r2SCAN run on TaVSi (space group P4/nmm, tetragonal) finished: field gradient Vzz (Ta) = -15.8 ×10²¹ V/m², field gradient's asymmetry (Ta) = 0.00, quadrupole coupling size (Ta) = 1208 MHz, highest NQR line (Ta) = 259 MHz, field gradient Vzz (V) = 1.86 ×10²¹ V/m², field gradient's asymmetry (V) = 0.00
r2SCAN run on Ti4WAu3 (space group P4/mmm, tetragonal) finished: resistivity times mean free path along worst axis = 19.3 ×10⁻¹⁶ Ω m², spin polarisation of current = -33 %
r2SCAN run on La6PdSn2 (space group P-62m, hexagonal) finished: elastic constant (C11) = 71.3 GPa, elastic constant (C12) = 33.4 GPa, elastic constant (C13) = 34.3 GPa, elastic constant (C33) = 65.7 GPa, elastic constant (C44) = 21.9 GPa
r2SCAN run on La7Zn3 (space group C2/m, monoclinic) finished: volume = 30.4 Å³ per atom
r2SCAN shifted to the HSE06 gap run on Zn3OF4 (space group Cc, monoclinic) finished: onset of direct absorption at 1 per μm = 4.05 eV, theoretical onset above band gap = 0.17 eV, onset of direct absorption at 10 per μm = 6.32 eV, direct absorption at 589 nm = 0.00 per μm, efficiency of an ideal solar cell 0.5 μm thick by direct absorption = 0.0 %
r2SCAN run on ordered ZnTe0.2Se0.8 (space group I-4m2, tetragonal) finished: electron density of states mass = 0.13 m_e, effective density of conduction states at 300 K = 1.1e+18 per cm³, distance to the next conduction band = 1.34 eV, hole mass = 0.61 m_e, hole density of states mass = 2.0 m_e, effective density of valence states at 300 K = 7.1e+19 per cm³
r2SCAN+U run on Ca2TiWO6 (space group P2_1/c, monoclinic) finished: magnetic moment = 0.00 μB per atom
HSE06 run on TlCrSnCl6 (space group P312) finished: theoretical band gap = 2.52 eV